First-principles data

formula, space group, system, theory, remark, result
B2 AuLu, -, "(110) face, 9.8 Å film", LDA (VWN), doubtful, electronic density of states near the Fermi level (within about 0.2 eV) 0.661 states/eV per atom
D019 YAl3, P63/mmc, "(0001) surface, 6.8 Å film", DFT (PBEsol), -, electronic density of states near the Fermi level (within about 0.2 eV) 0.468 states/eV per atom
alpha-hafnium nitride chloride, -, "ultrathin sheet, 1 layer", PBE+D3(BJ), -, conduction-band effective mass 0.36 m0
NiAs-type platinum monobismuthide, -, "lead atom occupying a bismuth lattice site, 1 in 16", DFT (PBEsol), -, substitution energy E_sub 0.04 eV